First-principles data

Q: What does HSE06 give for Ta2Be17 (R-3m) (r2SCAN structure)?
A: The areal ballistic conductance for transport normal to the (0001) plane is 0.505 ×10¹⁵ S/m², the areal ballistic conductance for transport normal to the (10-10) plane is 0.468 ×10¹⁵ S/m², the areal ballistic conductance for transport normal to the (11-20) plane is 0.465 ×10¹⁵ S/m² and the areal ballistic conductance for transport normal to the (10-11) plane is 0.482 ×10¹⁵ S/m².

Q: What does DD-PBE0 + transition-state theory with r2SCAN prefactors give for interstitial hydrogen in amorphous gallium zinc oxide (Ga:Zn = 2:1) (mean over sites) (remark: a learned potential made the glass; not checked against measurements)?
A: The log10(k/s⁻¹) for the lowest-barrier proton transfer between O atoms at 100 °C, q = +1 is 4.3, the log10(k/s⁻¹) for the lowest-barrier proton transfer between O atoms at 250 °C, q = +1 is 6.8 and the log10(k/s⁻¹) for the lowest-barrier proton transfer between O atoms at 400 °C, q = +1 is 8.1.

Q: What does r2SCAN+rVV10 give for Ca adatom on a free-standing h-BN monolayer with a 21.8° 5-7 grain boundary with N-N bonds (where it lands from above) (remark: this method missed its lab check)?
A: The signed height from the midplane of the layer, positive above is 1.90 angstrom.

Q: What does B2GP-PLYP-D3(BJ)//ωB97X-D3(BJ) give for the gas-phase ion-pair formation e⁻ + ZnEt(OH) → Zn(OH)⁻ + C2H5⁺ + e⁻ (remark: not checked against measurements)?
A: The thermochemical threshold Eth(0 K) is 9.50 eV.

Task: estimate the harmonic transition-state theory on rev-vdW-DF2 result for the reaction Si(CH3)3(OH)* → Si(CH3)3* + OH* on Ru(0001) (remark: this method missed its lab check on barriers).
Answer: 200 °C forward rate constant, log10(k/s⁻¹) 0.7, 300 °C forward rate constant, log10(k/s⁻¹) 2.6, 400 °C forward rate constant, log10(k/s⁻¹) 4.0, base-10 logarithm of the per-site reverse rate constant in s⁻¹ at 300 °C and unit coverages 3.7 and common logarithm of the reaction probability per molecule striking the surface from the gas at 300 °C -6.4

Q: What does ωB97M-V/C-PCM//B3LYP-D4 give for Si-N hydrolysis in Si(OH)3-N(SiH3)2 (SiN cluster model, aqueous, ethylenediamine-assisted) (3 further explicit waters, etchant at 1 mol/L, associative path) (remark: this method missed its lab check; in ωB97M-V/SMD it lies below a neighboring minimum, so is no barrier from that side)?
A: The G_rel of the 3rd TS (Si–N bond scission with H transfer, T = 25 °C, zero at isolated reactants) is 47.1 kJ/mol.

Q: What does ωB97M-V/SMD//B3LYP-D4 give for the aqueous reaction H2O + Ga(OH)2(NH2)(H2O) → NH3 + Ga(OH)3(H2O) (undissociated molecules at 1 mol/L in pure water, no explicit solvent) (remark: checked against only a few measurements)?
A: The ΔG_rxn at 25 °C is 39.1 kJ/mol and the ΔrE (electronic) is 53.6 kJ/mol.

Task: estimate the r2SCAN with semicore states result for an In atom (bonded to 5 O at 2.10 to 2.26 Å) in amorphous oxide with a metal composition of In:Ga:Zn = 1:1:4 (defect-free, quenched sample 4) (remark: such values missed their lab check, which had only other elements; a learned potential made the glass).
Answer: ¹¹⁵In quadrupolar coupling constant C_Q -207 MHz

Q: What does DD-RSH-CAM give for a substitutional Cr impurity at the Hf site (CrHf) in orthorhombic ordered Hf0.5Zr0.5O2 (Cmmm) (remark: less sure for a partly filled d or f shell; this method missed its lab check)?
A: The (2+/-) thermodynamic transition level above the valence band edge is 1.48 eV, the (2+/-) thermodynamic transition level below the conduction band edge is 4.97 eV, the (-/2-) thermodynamic transition level above the valence band edge is 4.94 eV and the (-/2-) thermodynamic transition level below the conduction band edge is 1.51 eV.

Q: What does r2SCAN-D4//ωB97X-D3(BJ) give for the gas-phase dissociative ionization e⁻ + MoO2Cl(NH2) → MoO2Cl⁺ + NH2 + 2 e⁻ (remark: not checked against measurements)?
A: The thermochemical threshold Eth(0 K) is 13.15 eV.

Q: What does r2SCAN-D4//ωB97X-D3(BJ) give for the gas-phase dissociation TaCl4(StBu) → TaCl3(StBu) + Cl (remark: not checked against measurements)?
A: The BDE(0 K) is 3.60 eV.

Task: estimate the r2SCAN+rVV10 result for a shorted capacitor of polar (Pca21) HfO2 (001) between Ir(111) electrodes (8 cation planes thick, fcc Ir strained to fit the film, abrupt single-domain model, polarization counted from cubic fluorite) (remark: not checked against measurements; the electrode is strained by up to 6.4%).
Answer: zero-field OOP polarization of the mid-film geometry (ref. cubic fluorite) 56.8 μC/cm2, displacement field D in the middle of the film 56.9 μC/cm2 and through-thickness strain in the middle of the film relative to bulk strained to the same in-plane lattice -0.2 %